| formula | space group | theory | remark | magnetization M [μB/atom] |
|---|---|---|---|---|
| francium barium antimonide FrBaSb | P4/nmm, no. 129 | r2SCAN+rVV10 | - | 0.0 |
| 1T'-tantalum(IV) telluride | - | PBE | - | 0.0 |
| lithium indium disulfide | Cm, no. 8 | r2SCAN | - | 0.0 |
| potassium silver trifluoride | R$\bar{3}$c, no. 167 | r2SCAN | - | 0.0 |
| ζ-Ta$_4$C$_3$ | R$\bar{3}$m, no. 166 | r2SCAN+rVV10 | - | 0.0 |
| scandium aluminum oxide Sc$_3$AlO$_6$ | R3, no. 146 | PBE | - | 0.0 |
| nickelic oxide | R$\bar{3}$, no. 148 | r2SCAN+rVV10 | - | 0.0 |
| sodium uranium sulfide NaUS$_2$ | R$\bar{3}$m, no. 166 | PBE | - | 0.0 |
| CuP2O6 | C2/c | PBEsol | the magnetic order is undecided | 0.1 |
| sodium lanthanum arsenide Na$_3$LaAs$_2$ | P$\bar{3}$m1, no. 164 | r2SCAN | - | 0.0 |
| intermetallic Na$_2$ScAgBi$_2$ | P$\bar{4}$m2, no. 115 | r2SCAN+rVV10 | - | 0.0 |
| Li3Ni2Cr3S8 | P-3m1 | r2SCAN+rVV10 | - | 0.6 |
| lutetium cobalt silicide LuCo$_2$Si$_2$ | I4/mmm, no. 139 | r2SCAN | - | 0.0 |
| zirconium iron antimonide ZrFeSb | F$\bar{4}$3m, no. 216 | PBE | - | 0.3 |
| manganese copper phosphide MnCuP | Pnma, no. 62 | PBE | - | 0.0 |
| intermetallic YCoAl | Cmcm, no. 63 | PBE | - | 0.0 |
| CrVMo2O6 | R3 | r2SCAN+U | the magnetic order is undecided | 0.0 |
| intermetallic Nb$_2$IrZn$_2$Ga | Cmcm, no. 63 | r2SCAN | - | 0.0 |
| Ba2ScMoO6 | Fm-3m | PBE | - | 0.0 |
| sodium magnesium arsenide NaMg$_4$As$_3$ | R$\bar{3}$m, no. 166 | r2SCAN | - | 0.0 |
| lithium beryllium aluminum nitride LiBe$_4$AlN$_4$ | P2/m, no. 10 | r2SCAN | - | 0.0 |
| GdCo2Ni4Si4 | C2/m | r2SCAN | - | 0.0 |
| copper rhodium chloride CuRhCl$_4$ | Imma, no. 74 | r2SCAN | - | 0.1 |
| intermetallic Ba$_2$Ir$_2$Cd | Immm, no. 71 | r2SCAN | - | 0.0 |
| sodium barium antimonide NaBaSb | Pnma, no. 62 | r2SCAN+rVV10 | - | 0.0 |
| LiBeAs | F-43m | r2SCAN+rVV10 | - | 0.0 |
| Al$_3$V(OH)$_{12}$ | R$\bar{3}$, no. 148 | r2SCAN+rVV10 | the magnetic order is undecided | 0.1 |
| sodium manganese oxide NaMn$_4$O$_8$ | C2/m, no. 12 | r2SCAN | the magnetic order is undecided | 0.1 |
| zirconium tin sulfide ZrSnS$_4$ | P2/m, no. 10 | PBE | - | 0.0 |
| Cu$_3$PSe$_2$S$_2$ | Pmn2$_1$, no. 31 | r2SCANh | - | 0.0 |
| calcium magnesium rhodium boride CaMgRh$_4$B$_4$ | F222, no. 22 | r2SCAN | - | 0.0 |
| orthorhombic LiAgZn2F6 | No. 71 | r2SCAN | - | 0.0 |